Calculated properties

At the HSE06 level, Cd1 Sn1 Sr1 (P6₃mc) shows an energy of formation of -0.59 eV/atom.
According to MACE-MPA-0 (machine-learned potential), Co1 Cu2 Ni3 Sn2 (Fmmm) has an energy of formation of -0.06 eV/atom.
At the PET-OMAD-S (machine-learned potential) level, Ir1 Nb3 (Pm3̄n) shows an energy of formation of -0.41 eV/atom.
According to PBEsol, Al1 In1 S3 Se1 Zn1 (P1) has an energy of formation of -0.80 eV/atom.
According to PBEsol, Hg1 Zr5 (P4/mmm) has an energy of formation of -0.11 eV/atom.
At the r2SCAN level, C1 Co1 Cu1 Y2 (P4/mmm) shows an energy of formation of -0.36 eV/atom.
At the LDA level, Ge3 S4 Se2 (P3m1) (remark: doubtful: it includes the strain energy of another functional's geometry) shows an energy of formation of -0.28 eV/atom.
According to HSE06, Al1 Cu1 W1 (Fmmm) has an energy of formation of 0.08 eV/atom.
According to vdW-DF2, Co1 Ru2 (P6̄2m) has an energy of formation of 0.09 eV/atom.
In experiments on Mo1 O3 Sr1 (Pm-3m), the formation enthalpy is -306 kcal/mol (298 K). According to BEEF-vdW, Mo1 O3 Sr1 (C2/m) has an energy of formation of -2.45 eV/atom.
According to HSE06, Ca1 Cu2 Te2 (P3̄m1) has an energy of formation of -0.83 eV/atom.
At the rVV10 level, Hf2ZrS2Te3Se (Cm) shows an energy of formation of -1.17 eV/atom.
As measured, Bi2Se3 (R-3m) has a formation enthalpy of -33.9 kcal/mol (298 K, vapour pressure). At the LDA level, Bi2Se3 (P21/m) shows an energy of formation of -0.31 eV/atom.
According to MACE-MPA-0+D3(BJ) (machine-learned potential), Cu1 In1 Mn2 S4 (I4̄2m) has an energy of formation of -0.62 eV/atom.
At the r²SCAN+rVV10 level, Cu7 Pd1 (Fm3̄m) shows an energy of formation of -0.04 eV/atom.
At the r²SCAN+SOC level, Ga2 Pd2 Y1 Zn1 (P3̄m1) shows an energy of formation of -0.72 eV/atom.